Computed values

Formula & Space group & Case & Theory & Remark & Result & measured \\
\hline
Al₄CoCu₂Ir & Cmm2 & uniaxial [010] strain of +2.25% & MACE-MPA-0 (machine-learned potential) & - & E_strained − E_unstrained 5.192 meV per atom; σ (uniaxial, tension positive) 5.735 GPa & - \\
BiOCl & P4/nmm & on the lattice of YOCl & HSE06@PBE & - & calculated E_g (direct) 3.691 eV & unstrained BiOCl (P4/nmm): smallest direct gap 3.5 eV (298 K, optical absorption) \\
GaMg₁₀Tl & C2 & ε_biax = -1.5% in the (001) plane & SevenNet-l3i5 (machine-learned potential) & - & E_strained − E_unstrained 1.224 meV per atom; average in-plane normal stress (+ tensile, − compressive) -0.581 GPa & - \\
Cd₃S₂Se & P3m1 & uniaxial [0001] strain of +1% & PBE & - & calculated E_g (direct) 0.622 eV & - \\
Co₃Fe₃Pt₂ & P-4m2 & ε_biax = -1% in the (001) plane & PBE & - & net magnetic moment μ 1.75 μ_B/atom & - \\
BiSb₃SeTe₅ & Imm2 & ε_biax = +1.5% in the (001) plane & LAK & - & DOS within ~0.2 eV of E_F 0.529 states/eV per atom & - \\
WZrS2Te2 & P-6m2 & +0.5% biaxial strain in the (0001) plane & PBE & - & DOS within ~0.2 eV of E_F 0.493 states/eV per atom & - \\
F₃La₂Lu₂N₃ & Pm & - & r2SCAN & - & hole effective mass (harmonic mean over directions) 1.142 m_e & - \\
CdInAlO4 & Imma & -1.2% biaxial strain in the (001) plane & vdW-DF-cx & - & calculated band gap 1.40 eV & - \\
HfS₈Ti₂Zr & P3m1 & +4.5% biaxial strain parallel to (0001), zero out-of-plane strain & optB88-vdW & - & E_strained − E_unstrained 41.54 meV per atom; average in-plane normal stress (+ tensile, − compressive) 6.397 GPa & - \\
CaSi₂ & Pnma & - & PBEsol & - & mass per unit volume 2.473 g/cm3; mean NN distance 2.612 Å; lattice parameter a 8.129 Å; unit cell dimension b 6.061 Å; unit-cell parameter c 10.49 Å; average distance from the Ca site to its first coordination shell 3.135 Å & CaSi2 (C12, R-3m): density 2.5 g/cm³ \\
AlN & P6₃/mmc & atoms initially in the NiAs-type arrangement & rev-vdW-DF2 & - & v_t (polycrystal) 6.758 km/s; Debye temperature from elastic wave velocities 1085 K & AlN (P63mc): Debye temperature 950 K; AlN (wurtzite, P63mc): transverse speed of sound 6333 m/s \\
Ta2N & I41/amd & - & PET-MAD-S 1.6 (machine-learned potential) & - & atomic volume 13.4 Å³ per atom & - \\
EuIn₂Si₂ & P4mm & in the CaIn₂Si₂ lattice & PBE & doubtful & DOS within ~0.2 eV of E_F 0.356 states/eV per atom; spin polarization near E_F 44.27 % & - \\
CrMoSi₂ & P2₁ & ε_biax = -0.8% in the (001) plane & revPBE & - & calculated band gap 0.00 eV & - \\
AsCMn₃ & Pm-3m & - & PBEsol & not the ground state; doubtful: it includes the strain energy of another functional's geometry & heat of formation 0.00 eV atom⁻¹ & - \\